Zn3(AsO4)2 in P21/c by DFT-r2SCAN → mean electron effective mass 0.36 m_e
Zr2ON2 in P1 by DFT-r2SCAN → mean electron effective mass 0.69 m_e
Li2MgCdAs2 in P-4m2 by DFT-r2SCAN → mean electron effective mass 0.14 m_e
monoclinic Na3Cr3VO8 in C2 by r2SCAN+U → mean electron effective mass 4.80 m_e
triclinic ZnInGaSeS3 in P1 by DFT-r2SCAN → mean electron effective mass 0.23 m_e
cubic Mg3ZnTe4 in P-43m by r2SCAN+rVV10 → mean electron effective mass 0.24 m_e
triclinic Sr3Ca5Mn5Ti3O24 in P1 by r2SCAN+U → mean electron effective mass 0.56 m_e
CaSn(CO3)2 in R-3 by DFT-r2SCAN → mean electron effective mass 1.30 m_e